Relaxed structures from a DFT study of these cases:
- bulk wurtzite AlN; stress-free
- bulk fcc Al; stress-free
- a shorted capacitor of wurtzite AlN (0001) between Al(111) electrodes; 8 cation planes thick, fcc Al strained to fit the film, abrupt single-domain model

They can include metastable forms, forms that only their symmetry keeps from distorting, and reference structures, such as a clean host or a free molecule. Many lattices were held, and may come from another functional. Learned potentials proposed many of the starting structures, and made any amorphous part.

A periodic stack of film and electrode (101 Al and 55 N atoms), relaxed in r2SCAN+rVV10 with its third lattice vector free:
156
Lattice="-1.5503 8.0558 0 -7.7517 2.6853 0 -1.1206 -1.0318 33.0715" pbc="T T T"
Al -4.67 2.746 0.021
Al -1.563 2.768 0.023
Al -3.136 5.447 0.02
N -4.682 2.749 1.918
N -7.776 2.758 1.858
N -1.561 2.756 1.919
N -6.226 5.446 1.876
N -3.127 5.456 1.918
N -7.771 8.129 1.875
N -4.675 8.126 1.874
Al -1.57 0.958 2.448
Al -6.235 3.654 2.448
Al -1.566 6.346 2.448
Al -3.124 3.654 2.452
Al -7.767 6.344 2.46
Al -4.682 6.343 2.46
Al -6.223 9.015 2.46
N -1.574 0.961 4.363
N -6.23 3.656 4.361
N -3.124 3.654 4.365
N -7.772 6.341 4.368
N -4.679 6.34 4.369
N -1.568 6.342 4.361
N -6.223 9.019 4.369
Al -7.775 2.758 4.932
Al -4.676 2.759 4.921
Al -1.574 2.756 4.921
Al -6.226 5.442 4.934
Al -3.122 5.445 4.921
Al -7.775 8.129 4.933
Al -4.674 8.128 4.935
N -7.777 2.758 6.842
N -4.677 2.756 6.836
N -1.574 2.756 6.836
N -6.225 5.441 6.844
N -3.125 5.444 6.835
N -7.775 8.128 6.842
N -4.675 8.128 6.85
Al -1.572 0.97 7.403
Al -6.225 3.651 7.41
Al -3.125 3.653 7.402
Al -7.777 6.337 7.408
Al -4.674 6.334 7.402
Al -1.575 6.336 7.408
Al -6.228 9.026 7.402
N -1.576 0.965 9.326
N -6.225 3.65 9.315
N -3.126 3.653 9.307
N -7.778 6.334 9.312
N -4.675 6.338 9.326
N -9.325 9.02 9.311
N -6.224 9.021 9.326
Al -4.675 8.126 9.83
Al -7.77 2.749 9.892
Al -4.672 2.764 9.892
Al -1.579 2.763 9.891
Al -6.233 5.439 9.891
Al -3.118 5.439 9.893
Al -7.781 8.121 9.891
N -7.782 2.75 11.785
N -4.669 2.751 11.786
N -1.584 2.753 11.785
N -6.224 5.447 11.785
N -3.123 5.446 11.786
N -7.772 8.121 11.785
Al -1.533 0.989 12.408
Al -6.226 3.649 12.4
Al -3.125 3.651 12.411
Al -7.777 6.335 12.403
Al -4.673 6.283 12.415
Al -9.328 9.018 12.411
Al -6.269 9.044 12.411
N -1.582 0.958 14.263
N -6.228 3.647 14.269
N -3.129 3.657 14.28
N -7.779 6.33 14.27
N -4.672 6.344 14.271
N -9.324 9.016 14.282
N -6.216 9.014 14.267
Al -7.772 2.748 14.91
Al -4.677 2.761 14.909
Al -1.58 2.759 14.905
Al -6.234 5.437 14.903
Al -3.118 5.441 14.926
Al -7.778 8.112 14.909
Al -4.672 8.126 14.914
N -7.779 2.749 16.775
N -4.686 2.754 16.772
N -1.578 2.756 16.763
N -6.219 5.44 16.762
N -3.126 5.441 16.805
N -7.769 8.114 16.773
N -4.666 8.132 16.778
Al -4.674 0.962 17.429
Al -3.135 3.638 17.447
Al -1.559 0.981 17.457
Al -6.241 3.657 17.451
Al -7.773 6.314 17.453
Al -4.684 6.347 17.455
Al -9.308 9.011 17.459
Al -7.835 4.692 19.913
Al -2.124 0.232 20.039
Al -7.316 1.98 20.006
Al -2.708 2.912 20.024
Al -5.273 3.82 20.018
Al -3.21 5.607 19.985
Al -5.772 6.516 19.992
Al -8.39 7.357 19.982
Al -4.747 1.118 20.067
Al -1.63 1.717 22.334
Al -4.724 5.321 22.334
Al -7.319 6.206 22.313
Al -4.208 2.627 22.379
Al -6.79 3.518 22.353
Al -2.163 4.417 22.352
Al -2.657 7.089 22.392
Al -5.246 7.989 22.354
Al -7.843 8.893 22.354
Al -3.176 1.445 24.742
Al -8.32 3.244 24.718
Al -6.248 5.016 24.676
Al -8.861 5.908 24.659
Al -4.209 6.811 24.72
Al -6.784 7.726 24.686
Al -9.361 8.586 24.738
Al -5.738 2.348 24.761
Al -3.675 4.114 24.759
Al -7.328 6.214 26.821
Al -2.139 0.297 27.015
Al -7.286 2.012 27.015
Al -3.229 5.601 27.016
Al -4.776 1.005 27.185
Al -2.504 2.974 27.164
Al -5.379 3.946 27.173
Al -7.748 4.298 28.664
Al -5.466 6.799 28.662
Al -8.786 7.533 28.661
Al -2.697 7.098 29.143
Al -5.686 4.983 30.535
Al -9.217 5.37 30.54
Al -7.116 8.254 30.536
Al -2.843 0.306 30.598
Al -6.958 2.577 30.599
Al -2.921 4.984 30.593
Al -4.247 2.623 30.663
N -2.7 -0.046 32.487
N -7.328 2.618 32.489
N -8.9 5.316 32.466
N -5.799 5.296 32.46
N -2.705 5.292 32.485
N -7.333 7.993 32.459
N -4.243 2.622 32.619
Al -1.144 -0.96 32.995
Al -7.354 4.417 33.028
Al -8.885 7.104 33.026
Al -5.794 7.085 33.024
